Calculated properties

Zn4Pd4La3 (space group Immm)
functional: DFT (PBEsol)
volume: 19.8 Å³ per atom